1. surface-hydroxylated m-ZrO2(-111) (4.5 OH_br/nm²), Zr atom (in C4H12N2Zr; bonded to 2 N, and to 4 O of the surface) of the adsorbed product of the step O-H* + O-Zr(NMe2)3* → (O)2Zr(NMe2)2* + HNMe2 (earlier: Zr(NMe2)4 binds at O-H and loses NMe2 as HNMe2), at a coverage of 0.75/nm²: PBEsol ΔSCF on r2SCAN+rVV10 geometries (remark: its lab check passed, but had no case like this; the product may have lower forms; less sure for a transition metal in a compound) Zr 3d5/2 relative binding energy (substrate line set to zero) -0.88 eV
2. wurtzite AlN, (Ca_Al–Si_Al) defect complex, lowest-energy configuration for each charge state: HSE06 hybrid DFT (remark: not checked against measurements) ΔE^f (q = +1, E_F = E_v, hydrostatic, ΔV/V_0 = -1.5%) 168 meV, ΔE^f (q = +1, E_F = E_v, hydrostatic, ΔV/V_0 = +1.5%) -166 meV, strain-induced shift in formation energy under -2% in-plane biaxial strain on (001), q = +1, E_F = E_VBM 217 meV, strain-induced shift in formation energy under +2% in-plane biaxial strain on (001), q = +1, E_F = E_VBM -240 meV, change in defect formation energy at -1% strain under uniaxial stress along [100] for charge state +1, most favorable orientation, Fermi level at the VBM 20 meV, change in defect formation energy at +1% strain under uniaxial stress along [100] for charge state +1, most favorable orientation, Fermi level at the VBM -66 meV
3. reconstructed F-terminated amorphous SiO2, one impact of a neutral 35 eV Ar atom, incident along the normal, aimed at a point 0.1 Å from the highest atom, which is F, on a line that passes 0.10 Å from F 0.8 Å above the top and 1.02 Å from Si 0.4 Å below the top, slab at 0 K: r2SCAN molecular dynamics (remark: not checked against measurements; the total energy wasn't well conserved; the slab is thin for this impact; one trajectory, not a mean; a learned potential made the glass) E_kin(reflected Ar) 0.35 eV, retained energy fraction of reflected Ar 1.0 %
4. diamond-cubic Ge, (C_Ge–F_i) defect complex, at the measured lattice, charge -1, C2v symmetry, local vibrational mode: the 2nd highest of 3: r2SCAN meta-GGA (remark: the cell may be too small) ν_harm 525 1/cm, harmonic wavenumber for a supercell of 64 lattice sites with single-k-point sampling 542 1/cm, harmonic LVM frequency (defect carbon as ¹³C instead of ¹²C) 506 1/cm
5. In-Ga-Zn oxide (amorphous, 1:1:4 metal atomic ratio), Zn atom (bonded to 4 O at 1.93 to 2.05 Å), quenched structure 5, no defects: r2SCAN with semicore states (remark: such values missed their lab check; a learned potential made the glass) C_Q (e²qQ/h) of ⁶⁷Zn 26.1 MHz
6. porous organosilicate glass (SiCOH) with two methyl groups to three Si (modelled as Si27C18O45H54), reaction Si-O + H2S → Si-SH + H-O of one molecule with one Si-O bond, at one 1.61 Å bond picked as typical, with the attacked Si bonded to 4 O, and the leaving O to 2 Si at an angle of 149° to the bond: r2SCAN+rVV10 (remark: barely checked against measurements; the glass is a bond-switching model; probably about 0.2 eV too low, to judge by coupled cluster on molecules) saddle-point energy (isolated molecule + pristine glass taken as zero) 1.85 eV, activation energy relative to the molecule's lowest-energy state next to the bond 2.26 eV
7. the aqueous cleavage of the Hf-O bond of Hf(OH)F2-OHf(OH)3 (a cluster model of HfO2) by HF2⁻, 3 further explicit waters, etchant at 1 mol/L, a path on which the metal first binds the new group: ωB97M-V/SMD//B3LYP-D4 (remark: this method missed its lab check; includes the metal's uptake of water; the metal may hold too few waters; forms with a further bridge, which can be much lower, were left out) ΔG_RC relative to isolated reactants (T = 25 °C) -92.0 kJ mol⁻¹, ΔG_TS1 referenced to the separate reactants (Hf–F bond making and H transfer, T = 25 °C) -84.9 kJ mol⁻¹, relative Gibbs energy of intermediate 1 (bond intact, new group other than H2O on the metal center, 25 °C, separated reactants = 0) -168.1 kJ mol⁻¹, Gibbs energy change from the separated reactants to transition state 2 (formation of the Hf–F bond accompanied by hydrogen transfer) at 25 °C -132.0 kJ mol⁻¹, Gibbs free energy of the second intermediate (bond intact, new non-water ligand on the metal) relative to the separated reactants at 25 °C -205.0 kJ mol⁻¹, G_rel of the 3rd TS (Hf-O bond-breaking step, T = 25 °C, zero at isolated reactants) -146.4 kJ mol⁻¹
8. surface-hydroxylated m-HfO2(001) (7.6 OH_br/nm²), N atom (in C11H24N3Zr; bonded to 2 C and Zr, and to Hf of the surface) of reacted ZrCp(NMe2)3 (turned into C11H24N3Zr (with H from the slab, on Hf and O)), at a coverage of 0.95/nm²: r2SCAN+rVV10 (remark: other products may be lower) r(N-C) 1.47 Å, r(N-Zr) 2.25 Å, N–Hf(surf) bond length 2.37 Å, height z (z = 0 at the top heavy atom of the adsorbate-free surface) 1.2 Å
9. β-Si3N4(0001) with 6.0 NH2 and 6.0 NH per nm², etch step (*N)2(*NH)SiBr + HF(g) → (*N)2SiBrF···*NH2 (HF adding across the Si-N back bond (to *NH)), 1.50 nm² cell: HSE06-D3(BJ)//r2SCAN+rVV10 with a CCSD(T) cluster correction (remark: r2SCAN+rVV10 missed its lab check on barriers; a higher saddle may lie on the way) E_act (adsorbed reactants → TS) 1.82 eV
10. gaseous YCl3(py)⁺, doublet, cation of: trichloro(pyridine)yttrium: ωB97X-D3(BJ) ZPE correction 2.577 eV
11. polar orthorhombic Hf0.5Zr0.5O2 (space group 29) with cation-site Ga at 12.5% and compensating O vacancies on 3.12% of the O sublattice, Hf14Zr14Ga4O62 SQS (one configuration), (001) film strained biaxially by 0%, collective polarization reversal, anions crossing the cation planes, Pbcm-mediated: r2SCAN meta-GGA (remark: the same calculation in r2SCAN+rVV10 missed its lab check; includes an atom's hop to another site; real films switch at far lower fields) homogeneous-switching coercive field from the path's steepest slope, forward 18.3 MV/cm, theoretical intrinsic coercivity from the steepest slope of the polarization-reversal path, backward 13.9 MV/cm
12. GaSb (F-43m) with Ge on 6.25% of the Ga sites (1.1×10²¹ cm⁻³), periodic array of neutral dopants, at the undoped r2SCAN+rVV10 lattice, no spin-orbit coupling: r2SCAN meta-GGA (remark: not checked against measurements) no. of mobile electrons per dopant atom 1